Simulation summary

SiH3Cl* dissociation into SiH3* and Cl* on Si-terminated Mo3Si(110) with 17.0 preadsorbed O atoms per nm², A = 1.35 nm²
functional: r²SCAN+rVV10//rev-vdW-DF2
remark: the same calculation in rev-vdW-DF2 missed its lab check on clean surfaces' barriers; the layer has a lower arrangement that the search missed; the barrier may be too high, as the path starts above the reactants' lowest state; the surface itself rearranges; counts from the reactant's rearranged layer; the top may be too high, as its layer is in a higher form than the reactant's; the search may have missed a lower arrangement of the layer; may include a further rebuilding of the surface; it binds differently on the clean surface
energy of the transition state less that on the clean surface, both relative to the gas: 4.11 eV

the reaction CH3OH* → CH3O* + H* on Ru(0001) precovered with 0.6 cymene per nm², 1.59 nm² cell, cymene: p-cymene
functional: RPBE//rev-vdW-DF2
remark: the clean surface's cell may differ in width
energy of the transition state less that on the clean surface, both relative to the gas: 0.04 eV

reaction Si3H8* → SiH3SiHSiH3* + H* on Si-terminated MnP-type RhSi(011) (axes b < a < c) precovered with 10.1 F per nm², A = 1.58 nm²
functional: r²SCAN+rVV10//rev-vdW-DF2
remark: the same calculation in rev-vdW-DF2 missed its lab check on clean surfaces' barriers; the layer has a lower arrangement that the search missed; the surface itself rearranges; counts from the reactant's rearranged layer; the top may be too high, as its layer is in a higher form than the reactant's; may include a further rebuilding of the surface; the clean surface was searched harder than the layer; DFT didn't follow the whole path; it binds differently on the clean surface
energy of the transition state less that on the clean surface, both relative to the gas: -0.64 eV

the reaction SiH3Cl* → SiH3* + Cl* on Si-terminated TaSi2(10-12) precovered with 6.5 I per nm², 1.53 nm² cell
functional: r²SCAN+rVV10//rev-vdW-DF2
remark: the same calculation in rev-vdW-DF2 missed its lab check on clean surfaces' barriers; the barrier may be far too high, as the path may not begin at the reactant's lowest pose; the surface itself rearranges; the search may have missed a lower arrangement of the layer; it binds differently on the clean surface
energy of the transition state less that on the clean surface, both relative to the gas: 2.33 eV

reaction Ti(N(CH3)2)4* + H* → Ti(N(CH3)2)3* + HN(CH3)2* on Si-terminated C54-TiSi2(111) precovered with 13.2 H per nm², A = 1.82 nm²
functional: RPBE//rev-vdW-DF2
remark: the layer has a lower arrangement that the search missed; the surface itself rearranges; the layer rearranges into a lower form than its reference; the search may have missed a lower arrangement of the layer; may include a further rebuilding of the surface; the clean surface was searched harder than the layer; the clean surface's cell may differ in width; the clean surface's value is doubtful
energy of the transition state less that on the clean surface, both relative to the gas: 1.09 eV

reaction TiCl4* + H* -> TiCl3* + HCl* on aluminum-terminated Al3Ti(110) precovered with 17.1 H/nm², A = 1.4 nm²
functional: rev-vdW-DF2
remark: this method missed its lab check on clean surfaces' barriers; the barrier may be far too high, as the path may not begin at the reactant's lowest pose; the surface itself rearranges; the layer rearranges into a higher form than its reference, and a lower one may exist; the search may have missed a lower arrangement of the layer; it binds differently on the clean surface
energy of the transition state less that on the clean surface, both relative to the gas: 1.68 eV

elementary step CH3OH* → CH2OH* + H* on Ir(211) precovered with 1.6 cyclopentadienyl groups per nm², A = 1.82 nm²
functional: RPBE//rev-vdW-DF2
remark: the clean surface's cell may differ in width
energy of the transition state less that on the clean surface, both relative to the gas: 0.17 eV

reaction Co(Me-amd)2* → Co(CH3NC(CH2)NCH3)(Me-amd)* + H* on Si-terminated CoSi2(111) precovered with 8.1 Cl per nm², 1.49 nm² cell, Me-amd: N,N'-dimethylacetamidinate
functional: RPBE//rev-vdW-DF2
remark: the surface itself rearranges; the clean surface was searched harder than the layer; it binds differently on the clean surface
energy of the transition state less that on the clean surface, both relative to the gas: 3.45 eV